Computed values

Crystal & Symmetry & System & Functional & Result \\
\hline
(1 1 0) monoclinic Au2Ag12In5 surface & C2/m, #12 & 13.3 Å thick film & optPBE-vdW & work function 4.44 eV \\
tetragonal CoNi2Pt2Pd & I-4m2, #119 & - & GGA-PBEsol & volume 12.8 Å³/atom \\